DFT results

the gas-phase reaction Sn(NMe2)2(OiPr)2 → Sn(NMe2)(OiPr)2 + NMe2 by a collision-limit estimate on CCSD(T)//PBE0-D3(BJ) (remark: not checked against measurements; the program warned about an electronic state) => log10(k∞,max/s⁻¹) at 200 °C -12.4, log10(k∞,max/s⁻¹) at 300 °C -6.6, log10(k∞,max/s⁻¹) at 400 °C -2.5
gas-phase reaction MoO2(acac)2 → MoO(acac)2 + O, acac: acetylacetonato by a collision-limit estimate on ωB97M-V//PBE0-D3(BJ) (remark: not checked against measurements; unsure, as CCSD(T) disagrees; a ground state's spin is unsure) => log10(k∞,max/s⁻¹) at 200 °C -36.2, log10(k∞,max/s⁻¹) at 300 °C -26.9, log10(k∞,max/s⁻¹) at 400 °C -20.4